Computed values

Compound	Space group	System	Theory	Result
La2Cu3Ga5	P4mm	-	phonons alone in r2SCAN, at 300 K	mean free path of electrons at 300 K in r2SCAN 6.8 nm
PbZnTe2	R3m	temperature: 300	derived from AMSET without the carriers' screening of phonons (r2SCAN's bands fitted to HSE06's, with spin-orbit coupling), and from the phonons' Boltzmann equation (r2SCAN+rVV10)	peak figure of merit with holes at 600 K for the lattice scaled from 300 K 0.29
As1 Bi1 Cs3 In1	Ima2	(010) facet	r2SCAN+rVV10	ionization potential 2.24 eV
C1 Hf2 N3 Zr2	R-3m	(01-18) facet	r²SCAN	work function 2.37 eV